Calculations on a free-standing (010) film of 8 cation layers cut from polar orthorhombic (Pca21) Hf0.5Zr0.5O2 (polar axis c, Hf and Zr in alternate planes, with 2 H2O taken up on each face per 27 Å² cell) with r2SCAN+rVV10 (remark: not checked against measurements) yield an energy relative to the bulk monoclinic (P21/c) phase and free H2O at 0 K of 11.2 meV per cation.
With r2SCAN on r2SCAN+rVV10 geometries, we obtain for a free-standing (101) slab of monoclinic (P21/c) ZrO$_{2}$ with 8 cation layers (each surface carrying 3 added H$_{2}$O per 42 Å²) (remark: not checked against measurements) an energy relative to the bulk monoclinic (P21/c) phase and free H2O at 0 K of -3.7 meV per cation.